First-principles data

Q: What does PBEsol+SOC give for HoH2O2Cl in P21/m?
A: The largest single-site spin moment (m_max) is 3.740 μ_B and the largest orbital moment magnitude on any atom is 3.580 μ_B.

Q: What does M11 give for Yb6O6SeS2 in P-31m?
A: The optical absorption threshold at 10 per micron is 9.829 eV, the 589 nm reflectivity is 9.421 %, the refractive index n (λ = 589 nm) is 1.886, the imaginary refractive index (589 nm) is 0.000, the refractive index n (λ = 193 nm) is 2.058 and the imaginary refractive index (193 nm) is 0.000.